cubic strontium lead tin oxide Sr2PbSnO6 (space group #225) | r²SCAN (remark: doubtful) | hole effective mass (harmonic mean over directions): 1.089 m₀
rhombohedral ordered Sn0.2Si0.8C (space group #160), -1% (10-10) biaxial strain | GFN1-xTB (tight binding) | hole effective mass (harmonic mean over directions): 1.033 m₀ | strain energy: 3.169 meV/atom | mean in-plane stress σ∥ (positive = tensile): -4.423 GPa
hafnium tin sulfide HfSn3S8, two-dimensional structure | WC | hole effective mass (harmonic mean over directions): 0.344 m₀
trigonal hafnium zirconium tin sulfide HfZrSnS6 (space group #156), -1% (0001) biaxial strain | LDA | hole effective mass (harmonic mean over directions): 0.656 m₀
rhombohedral ordered CdSi0.5Ge0.5O3 (space group #148) | PBEsol | hole effective mass (harmonic mean over directions): 1.867 m₀
LiBiV2O7 (space group C2), +1.6% uniaxial strain along [001] | r²SCAN | hole effective mass (harmonic mean over directions): 1.357 m₀
triclinic ordered Sn0.75Ge0.75Si1.5N4 (space group #1) | PBEsol (remark: doubtful) | hole effective mass (harmonic mean over directions): 1.685 m₀
tetragonal ordered Hf0.5Zr0.25Ti0.25S2 (space group #111), under an applied pressure of 7.5 GPa | PBE (remark: doubtful) | hole effective mass (harmonic mean over directions): 0.839 m₀
trigonal Ge2 S5 Sb1 Sc1 (space group #156) | LDA | hole effective mass (harmonic mean over directions): 0.408 m₀
rhombohedral lutetium aluminum oxide LuAl3O6 (space group #146) | r²SCAN | hole effective mass (harmonic mean over directions): 2.449 m₀
orthorhombic calcium bromide, +2.4% (100) biaxial strain | PBE+D3(BJ) | hole effective mass (harmonic mean over directions): 0.846 m₀ | strain energy: 3.569 meV/atom | mean in-plane stress σ∥ (positive = tensile): 0.752 GPa
rhombohedral scandium gallium oxide ScGaO3 (space group #155) | LDA (remark: doubtful) | hole effective mass (harmonic mean over directions): 1.396 m₀
MgZn2Se3 (space group P3m1) | WC | hole effective mass (harmonic mean over directions): 0.278 m₀
monoclinic tantalum niobium oxide TaNbO5 (space group #10), -1% (100) biaxial strain | PBEsol | hole effective mass (harmonic mean over directions): 1.698 m₀ | strain energy: 2.683 meV/atom | mean in-plane stress σ∥ (positive = tensile): -3.219 GPa
rhombohedral sodium ytterbium sulfide NaYbS2 (space group #166), in the unit cell of NaYbSe2 | PBEsol (remark: 4f levels left out) | hole effective mass (harmonic mean over directions): 0.514 m₀
monoclinic sodium zinc orthosilicate (space group #7), -2.4% (001) biaxial strain | PBE (remark: doubtful) | hole effective mass (harmonic mean over directions): 2.948 m₀